{"compound": "hydrogen transfer from SiHCl3* to the Sc/Si-terminated ScSi(010) surface (c < a < b axis convention) to give SiCl3* and H*", "method": "optB88-vdW//rev-vdW-DF2", "remark": "the same calculation in rev-vdW-DF2 missed its lab check; the path may rise further; it probably has a faster way to split; only an estimate, as no saddle converged; a reactant or product has no intact minimum; further bonds break past the saddle", "Ea,app (from the gas-phase reactant) [eV]": -3.02}
{"compound": "the reaction SiF2I* → SiFI* + F* on Mo/Si-terminated tetragonal MoSi2(110)", "method": "RPBE//rev-vdW-DF2", "remark": "not checked against measurements", "ΔrE for separately adsorbed species [eV]": 0.92}
{"compound": "polar orthorhombic (Pca21) Hf0.5Zr0.5O2 with Y on 12.5% of the cation sites and compensating vacancies on 3.12% of the O sites", "system": "(001)-oriented film at +2% epitaxial strain, biaxial, one Hf14Zr14Y4O62 special quasirandom structure, uniform switching in which polar layers become spacers and vice versa", "method": "r²SCAN+rVV10", "remark": "this method missed its lab check; real films switch at far lower fields", "homogeneous-switching coercive field from the path's steepest slope, forward [MV/cm]": 4.4, "homogeneous-switching coercive field from the path's steepest slope, backward [MV/cm]": 2.4}
{"compound": "gaseous TeBr(NH2)", "system": "name: amidobromotellurium", "method": "G0W0@ωB97X-D3(BJ)//ωB97X-D3(BJ)", "remark": "not checked against measurements", "binding energy of occupied level 8, counted from the highest, with levels of like energy grouped [eV]": 19.6, "binding energy of occupied level 9, counted from the highest, with levels of like energy grouped [eV]": 24.0, "binding energy of occupied level 10, counted from the highest, with levels of like energy grouped [eV]": 27.4}
{"compound": "wurtzite gallium mononitride", "system": "Co dopant on a Ga site, q = +1, S = 5/2, approximately C_3v symmetry", "method": "r²SCAN on HSE06 geometries", "total net spin on cobalt atoms [electrons]": 3.04, "total net spin on gallium atoms [electrons]": 0.14, "total net spin on nitrogen atoms [electrons]": 1.82}
{"compound": "amorphous Ga-Zn oxide (Ga:Zn = 1:2)", "system": "O atom (neighbours Ga at 1.83 Å (which has 3 O), Ga at 1.88 Å (4 O), Zn at 1.96 Å (4 O); 3.01 Å from the defect) at an O vacancy holding one H (charge 0; as H on metal; the missing O was bonded to 2 Ga and 1 Zn; nearest metals Zn at 1.7 Å, Ga at 2.1 Å, Ga at 2.1 Å, Ga at 3.4 Å and Zn at 3.4 Å)", "method": "HSE06 on r²SCAN geometries", "remark": "not checked against measurements; a learned potential made the glass; it may ionize in a larger cell; this form is never the stable one in HSE06", "Fermi contact coupling A_iso of ¹⁷O [MHz]": -65.3, "¹⁷O HFC tensor principal value of least magnitude [MHz]": -57.3, "principal value of A(¹⁷O) with the second-largest magnitude [MHz]": -57.5, "principal ¹⁷O hyperfine coupling constant of largest magnitude [MHz]": -81.1}
{"compound": "amorphous La2Si2O7", "system": "reaction La-O + H2 → La-H + H-O of one molecule with one La-O bond, at one 2.53 Å bond picked as typical, with the attacked La bonded to 8 O, and the leaving O to 4 La at angles of 93°, 103° and 111° to the bond", "method": "r²SCAN+rVV10", "remark": "not checked against measurements; a learned potential made the glass; other bonds change too; the search is unsure in glasses with a metal; counted from a lower form of the glass", "initial-state energy (molecule next to the bond) referenced to the free gas and the bare glass [eV]": 0.50}
{"compound": "rhombohedral LaAlO3", "space_group": "R-3c", "system": "Mn on Al's site, in its lowest form at each charge", "method": "r2SCAN", "remark": "rough, as the host's stress is far from linear; not checked against measurements", "relaxation volume ΔV_rel of the 0 charge state [Å3]": 6.2}
{"compound": "H3PO4-mediated aqueous Si–O bond hydrolysis in the Si(NH2)(OH)2-OSiH3 cluster model of SiO_xN_y", "system": "with 3 extra explicit water molecules and 1 M etchant, via an associative route", "method": "ωB97M-V/SMD//B3LYP-D4", "remark": "this method missed its lab check; no saddle was found, so a constrained structure stands in for it", "electronic energy change from the separated reactants to the third transition state, in which the Si–O bond is cleaved and H is transferred [kJ mol⁻¹]": -37.4}
{"compound": "Mo(110) with no preadsorbed species", "system": "band of the symmetric Mo-C stretch of CH3 bonded to three Mo (one mode per cell) at the reacting site after the step Pt(MeCp)Me3 → Pt(MeCp)Me2* + Me*, cell area 1.1 nm²", "method": "rev-vdW-DF2", "remark": "not checked against measurements; other bonds also changed, which the equation doesn't show; the product may have lower forms", "integrated IR absorption intensity per cell, polarised along the surface normal [km/mol]": 0.2}
{"compound": "diamond cubic Si", "space_group": "Fd-3m", "system": "Au on Si's site next to Sb on Si's site, in its lowest form at each charge", "method": "HSE06", "remark": "the spin is unsure", "ΔE_form at ε_vol = -1.5% (hydrostatic), q = +1, EF at VBM [meV]": 138, "ΔE_form at ε_vol = +1.5% (hydrostatic), q = +1, EF at VBM [meV]": -135, "strain-induced change in formation energy of the defect in charge state +1 with the Fermi level at the valence band maximum, most favourable orientation, (001) biaxial strain of -2% [meV]": 82, "strain-induced change in formation energy of the defect in charge state +1 with the Fermi level at the valence band maximum, most favourable orientation, (001) biaxial strain of +2% [meV]": -249, "strain-induced shift in formation energy for the lowest-energy defect orientation, uniaxial stress along [110], -1% strain, q = +1, EF = E_VBM [meV]": 24, "strain-induced shift in formation energy for the lowest-energy defect orientation, uniaxial stress along [110], +1% strain, q = +1, EF = E_VBM [meV]": -78}
{"compound": "AlN in the flat-layer P6_3/mmc-type hexagonal structure (planarity imposed), with Mg on 16.7% and Si on 16.7% of cation sites", "system": "film constrained in plane to the (0001) net of the wurtzite phase, equibiaxial strain +1%, alloy modeled by one Al32Mg8Si8N48 SQS", "method": "r²SCAN+rVV10", "average volume per cation [Å3]": 18.76, "c/a ratio": 1.389, "half the trace of the in-plane stress tensor (tensile positive) [GPa]": -24.2}
{"compound": "the aqueous cleavage of the Si-O bond of Si(OH)F2-OH by HF with H3PO4", "system": "3 further explicit waters, etchant at 1 mol/L, its parts already together, associative path", "method": "ωB97M-V/SMD//B3LYP-D4", "remark": "this method missed its lab check", "activation free energy at 25 °C (largest rise from the reactants or any earlier minimum) [kJ mol⁻¹]": 32.6, "base-10 logarithm of the per-bond Eyring rate in s⁻¹ at 25 °C and a pre-associated etchant concentration of 1 mol L⁻¹": 7.1}
{"compound": "the gas-phase protolysis ScCl3 + CH3C(O)OH → Sc(CH3C(O)O)Cl2 + HCl", "method": "transition-state theory with Eckart tunneling on ωB97M-V//ωB97X-D3(BJ)", "remark": "this method missed its lab check on rates; in ωB97M-V at 300 °C it's limited by collisions, so only an upper bound; overstated, as the saddle lies below the reactants", "log10 of the reaction efficiency k/k_coll at 100 °C in the high-pressure limit": 0.0, "log10 of the reaction efficiency k/k_coll at 200 °C in the high-pressure limit": 0.0, "log10 of the reaction efficiency k/k_coll at 300 °C in the high-pressure limit": 0.0, "log10 of the reaction efficiency k/k_coll at 400 °C in the high-pressure limit": -0.1}
{"compound": "Ge vacancy near the SiO2/Si0.75Ge0.25(110) interface (Si0.75Ge0.25 strained to Si)", "system": "distance into Si0.75Ge0.25 from interface 1: 4.8 Å, first coordination shell of 1 Ge and 3 Si", "method": "HSE06", "remark": "one site in one model; one charge is only metastable; a nearby site is lower; a lower state of another sort isn't counted; this method missed its lab check", "trap energy ET − Ev in Si0.75Ge0.25 band-edge reference, vertical transition +1 → 0 [eV]": -0.06, "Franck-Condon shift in the final state of the +1 → 0 charge transition [eV]": 0.28, "configuration-coordinate difference ΔQ between the +1 and 0 charge states [amu^½ Å]": 6.7}
{"compound": "P_Ge at a Ge dangling-bond site backed by three Ge atoms near the Ge(001)/HfO2 interface", "system": "interface 2 (lower Ge(001) face in contact with HfO2), 0.6 Å into the Ge", "method": "HSE06", "remark": "one site in one model; includes a wider rearrangement of the stack; not checked against measurements", "passivation reaction energy (negative if exothermic) exchanging atoms with black P and Ge (Fermi level at mid-gap of Ge) [eV]": -0.64}